Computed values

NiTeS in P3m1 by HSE06 => computed band gap with SOC 0.00 eV
Y2Bi2O in C2/m by r²SCAN+rVV10 => computed band gap with SOC 0.00 eV
SbAs2P in R3m by HSE06 => computed band gap with SOC 0.00 eV
Sr₃La₃YTe₈ in #166 by r²SCAN+rVV10 => computed band gap with SOC 0.00 eV
Ca₂ScAu₄Ga₃ in #115 by r2SCAN => computed band gap with SOC 0.00 eV
CaPtSn₄ in #11 by r2SCAN => computed band gap with SOC 0.00 eV
Pt₇AlSi₂ in #139 by r2SCAN => computed band gap with SOC 0.00 eV
Ba₂MgAg₃Bi₄ in #115 by r²SCAN+rVV10 => computed band gap with SOC 0.00 eV
Ca₂Pd₅Al₂Sn in #127 by r2SCAN => computed band gap with SOC 0.00 eV
La₃SnO in #12 by r²SCAN+rVV10 => computed band gap with SOC 0.00 eV
Bi₂Se in #164 by HSE06 => computed band gap with SOC 0.00 eV
Sr₂SnAs₂ in #127 by r²SCAN+rVV10 => computed band gap with SOC 0.00 eV
YHfPt₂ in #11 by r2SCAN => computed band gap with SOC 0.00 eV
Sr₂Ir₄GeAs₃ in #115 by r2SCAN => computed band gap with SOC 0.00 eV
CoAsTe in #31 by HSE06 => computed band gap with SOC 0.00 eV
Sn₃Se₄ in #166 by HSE06 => computed band gap with SOC 0.00 eV
ScHf2Ir4Zn in R-3m by r2SCAN => computed band gap with SOC 0.00 eV
Sn₃Sb in #21 by r²SCAN+rVV10 => computed band gap with SOC 0.00 eV
La6RuIr2Pt in R3 by r2SCAN => computed band gap with SOC 0.00 eV
AuBi in #225 by r²SCAN+rVV10 => computed band gap with SOC 0.00 eV
La₂AuGe₃ in #69 by r2SCAN => computed band gap with SOC 0.00 eV
HfZr₄Ru in #12 by r2SCAN => computed band gap with SOC 0.00 eV
Li₇PtO₆ in #146 by r2SCAN => computed band gap with SOC 0.00 eV
Heusler AgAuZn₂ by r2SCAN => computed band gap with SOC 0.00 eV